Calculated properties

Crystal	Space group	System	Functional	Remark	Result
tetragonal scheelite LuNbO₄	-	tungsten atom occupying a niobium lattice site (W_Nb)	r2SCAN with HSE06 band edges	further charges may be stable	transition level above valence band (+1/0) 3.98 eV; transition level below conduction band (+1/0) 1.37 eV
BAs	-	Sb migration by the interstitial mechanism, zinc-blende, charge +1	hybrid DFT (HSE06)	this method missed its lab check	migration barrier (in all three dimensions) 3.21 eV
β-BaZr(PO₄)₂	-	vacancy on the oxygen sublattice (V_O), defect at 2d (1/3, 2/3, 0.05), optimal synthesis conditions for its formation	r2SCAN with HSE06 band edges	further charges may be stable; The perfect crystal gains by a distortion that a defect or a carrier set off in another calculation, so it is probably unstable at 0 K, and these numbers are for the undistorted form	formation energy with Fermi level at valence band top (charge +2) -4.09 eV; formation energy with Fermi level at valence band top (charge +1) -1.88 eV; formation energy with Fermi level at valence band top (charge 0) 0.91 eV
pucherite (BiVO₄)	-	oxygen self-interstitial (Oᵢ), at the defect's most favorable μ limit	r2SCAN with HSE06 band edges	-	formation energy with Fermi level in mid gap 2.36 eV
V1.5Ti1.5O5	C2/c	random alloy	r2SCAN+U	-	mean sizes of spin moments in atomic spheres (V) 1.64 μB; mean sizes of spin moments in atomic spheres (Ti) 0.15 μB
Bi6HfO8(PO4)2	C2	interstitial Hf	r2SCAN with HSE06 band edges	further charges may be stable	emission width at 300 K (hole capture at charge +3) 0.64 eV
CaBr2·6H2O	P321	H vacancy, site 6g at 0.1 0.42 0.1, in the growth that favours it most	r2SCAN+rVV10 with HSE06 band edges	-	formation energy with Fermi level at valence band top (charge +1) 1.12 eV; formation energy with Fermi level at valence band top (charge 0) 2.10 eV; formation energy with Fermi level at valence band top (charge -1) 3.18 eV
tetragonal BeCdGe₂P₄	I4̄	promethium atom occupying a cadmium lattice site (Pm_Cd), at the defect's most favorable μ limit	r2SCAN with HSE06 band edges	-	formation energy with Fermi level in mid gap 2.58 eV